Simulation summary

formula	symmetry	theory	result
Rb2CaMnCl6	Fm-3m	r2SCAN+U+rVV10	electrons per atom (filled shells, Rb 4p) 6.0; band centre from the valence band top (filled shells, Rb 4p) -9.29 eV; electrons per atom (filled shells, Mn 3d) 5.2; band centre from the valence band top (filled shells, Mn 3d) -2.42 eV; electrons per atom (filled shells, Cl 3p) 5.7; band centre from the valence band top (filled shells, Cl 3p) -1.84 eV
Ba2MgAu4Ga3	P-4m2	r2SCAN	electrons per atom (filled shells, Ga 4p) 2.6; band centre from the Fermi level (filled shells, Ga 4p) -2.72 eV
Mn2Zn	Cmcm	r2SCAN	electrons per atom (filled shells, Mn 3d) 5.7; band centre from the Fermi level (filled shells, Mn 3d) -3.36 eV; electrons per atom (filled shells, Zn 3d) 9.9; band centre from the Fermi level (filled shells, Zn 3d) -7.59 eV
BaMn2Fe4O11	Cc	r2SCAN+U	electrons per atom (filled shells, Ba 5p) 5.9; band centre from the valence band top (filled shells, Ba 5p) -10.66 eV; electrons per atom (filled shells, Mn 3d) 4.8; band centre from the valence band top (filled shells, Mn 3d) -4.46 eV; electrons per atom (filled shells, Fe 3d) 5.7; band centre from the valence band top (filled shells, Fe 3d) -5.77 eV
GdCr2Al20	Fd-3m	r2SCAN	electrons per atom (filled shells, Al 3p) 2.1; band centre from the Fermi level (filled shells, Al 3p) -4.40 eV
Ag4GeTe4	Cmcm	r2SCAN+rVV10	electrons per atom (filled shells, Ag 4d) 9.9; band centre from the Fermi level (filled shells, Ag 4d) -4.42 eV; electrons per atom (filled shells, Ge 4s) 1.5; band centre from the Fermi level (filled shells, Ge 4s) -9.75 eV; electrons per atom (filled shells, Ge 4p) 2.4; electrons per atom (filled shells, Te 5s) 1.8
Pd4AuTe	Cmmm	r2SCAN	electrons per atom (filled shells, Te 5p) 3.9; band centre from the Fermi level (filled shells, Te 5p) -5.07 eV
Ba3ZnGa3	C2/m	r2SCAN	electrons per atom (filled shells, Ba 5p) 5.9; band centre from the Fermi level (filled shells, Ba 5p) -14.02 eV; electrons per atom (filled shells, Zn 3d) 10; band centre from the Fermi level (filled shells, Zn 3d) -7.17 eV; electrons per atom (filled shells, Ga 4s) 1.5; band centre from the Fermi level (filled shells, Ga 4s) -5.61 eV
Tl3PaGe2Te6	C2/m	r2SCAN+rVV10	electrons per atom (filled shells, Tl 6s) 1.9; band centre from the valence band top (filled shells, Tl 6s) -4.93 eV; electrons per atom (filled shells, Tl 6p) 1.1; electrons per atom (filled shells, Pa 6d) 2.9; electrons per atom (filled shells, Pa 5f) 1.6; band centre from the valence band top (filled shells, Pa 5f) -1.12 eV
Er3NiAl3Ge2	P-62m	r2SCAN	electrons per atom (filled shells, Er 5d) 2.3; band centre from the Fermi level (filled shells, Er 5d) -2.81 eV; electrons per atom (filled shells, Ni 3d) 8.8; band centre from the Fermi level (filled shells, Ni 3d) -2.45 eV; electrons per atom (filled shells, Al 3p) 2.2; band centre from the Fermi level (filled shells, Al 3p) -3.64 eV
SrPtGa2	Cmcm	r2SCAN	electrons per atom (filled shells, Pt 5d) 9.1; band centre from the Fermi level (filled shells, Pt 5d) -3.51 eV; electrons per atom (filled shells, Ga 4s) 1.3; band centre from the Fermi level (filled shells, Ga 4s) -6.42 eV; electrons per atom (filled shells, Ga 4p) 2.3; band centre from the Fermi level (filled shells, Ga 4p) -2.71 eV
PbZrO3	R-3	r2SCAN+rVV10	electrons per atom (filled shells, O 2p) 4.9; band centre from the valence band top (filled shells, O 2p) -2.53 eV
SrGa6	P4/mmm	r2SCAN	electrons per atom (filled shells, Ga 4s) 1.1; band centre from the Fermi level (filled shells, Ga 4s) -6.66 eV; electrons per atom (filled shells, Ga 4p) 2.2; band centre from the Fermi level (filled shells, Ga 4p) -3.44 eV
TaPt9Al2	P4/mmm	r2SCAN	electrons per atom (filled shells, Ta 5d) 3.8; band centre from the Fermi level (filled shells, Ta 5d) -4.29 eV; electrons per atom (filled shells, Pt 5d) 9.0; band centre from the Fermi level (filled shells, Pt 5d) -3.83 eV; electrons per atom (filled shells, Al 3p) 2.1; band centre from the Fermi level (filled shells, Al 3p) -5.08 eV
YCo4Ge	Cmmm	r2SCAN	electrons per atom (filled shells, Y 4d) 2.3; band centre from the Fermi level (filled shells, Y 4d) -2.79 eV; electrons per atom (filled shells, Co 3d) 7.7; band centre from the Fermi level (filled shells, Co 3d) -2.92 eV; electrons per atom (filled shells, Ge 4s) 1.4; band centre from the Fermi level (filled shells, Ge 4s) -9.65 eV
LaCeN2I	P2_1/m	r2SCAN+rVV10	electrons per atom (filled shells, La 5d) 1.6; band centre from the valence band top (filled shells, La 5d) -2.17 eV; electrons per atom (filled shells, La 4f) 0.2; band centre from the valence band top (filled shells, La 4f) -1.16 eV; electrons per atom (filled shells, Ce 5d) 1.9; band centre from the valence band top (filled shells, Ce 5d) -2.40 eV